Calculated properties

r²SCAN+rVV10 run on otherwise H-covered Si(001)-2×1, reaction PH3(g) → PH2* + H* (dissociative adsorption) at the two atoms of one dimer (bare Si and bare Si), 2.36 nm² cell (remark: this method missed its lab check on barriers) finished: activation barrier (from the adsorbed state) = 0.58 eV, transition-state energy (relative to the separated reactants) = -0.51 eV, reverse barrier = 1.98 eV
rev-vdW-DF2//r²SCAN+rVV10 run on methylated amorphous SiO₂ with 2.8 Si-CH₃/nm² and 1.4 OH/nm² (model of SiOCH), reaction O-H* + CoCp2 → O-Co(C5H5)* + CpH (CoCp2 = bis(cyclopentadienyl)cobalt), 1.45 nm² cell (remark: r2SCAN+rVV10 missed its lab check on barriers; a spin crossing wasn't calculated; one patch of a glass that a learned potential made; the slab may have a lower form) finished: activation barrier (from the adsorbed state) = 1.19 eV, transition-state energy (relative to the separated reactants) = 0.58 eV